Compound, System, Theory, Remark, Result
Si(001)-(2×1):H with non-rebonded SB steps, "reaction GeH4(g) + H* → GeH3* + H2(g) (exchange with a surface group; the molecule's Ge atom gives one of its own H atoms to the leaving group, and takes the surface's) at a surface Si atom at a step's edge, 4.73 nm² supercell", RPBE//r2SCAN+rVV10, not checked against measurements, "adsorption energy of the reactant before it reacts (negative values mean binding) 0.18 eV; net reaction energy including product desorption, from separated reactants to separated products 0.24 eV; reaction energy from separated reactants to adsorbed products, before desorption 0.24 eV; ΔE_des of the gaseous product -0.01 eV"
OH-terminated amorphous SiO2 (4.1 OH/nm²), "reaction O-H* + SiH2I2 → O-SiH2I* + HI (first ligand exchange), 1.45 nm² supercell", RPBE//r2SCAN+rVV10, not checked against measurements; one patch of a glass that a learned potential made, "adsorption energy of the reactant before it reacts (negative values mean binding) 0.20 eV; net reaction energy including product desorption, from separated reactants to separated products 0.09 eV; reaction energy from separated reactants to separated products, best site found -0.03 eV; reaction energy from separated reactants to adsorbed products, before desorption 0.20 eV; ΔE_des of the gaseous product -0.10 eV"